PbCuAgY in F-43m by r2SCAN (remark: without LO-TO splitting) -> top optical phonon 151 cm⁻¹
GaZr6P2 in P-62m, (0001) biaxial strain, ε = +3% by HSE06 -> volume 19.8 Å³ per atom